With r²SCAN, we obtain for InGa3Al4N2P6 in Cm a mixing energy relative to In2Al2NP3 and Ga2Al2NP3 in the P3m1 structure of 46.91 meV/atom.